Simulation summary

r2SCAN+rVV10 gives the Mo (110)/MnPt (110) interface a work of separation W_sep of 4.75 J/m2, a shortest distance across the interface of 2.68 angstrom and a ΔΦ (Mo relative to MnPt) of 0.06 eV. r2SCAN+rVV10 predicts that the bcc W (110)/SrCN₂ (011̄2) interface (remark: this method failed a lab check: work of separation) has a work of separation W_sep of 1.00 J/m2. r2SCAN+rVV10 gives the BeO (101̄0)/LaN (100) interface a work of separation W_sep of 0.81 J/m2, a shortest distance across the interface of 1.67 angstrom and an interfacial dipole of 1.29 eV. r2SCAN+rVV10 predicts that the Ti₂AlC (0001)/InF₃ (0001) interface (remark: this method failed a lab check: work of separation) has a work of separation W_sep of 5.53 J/m2.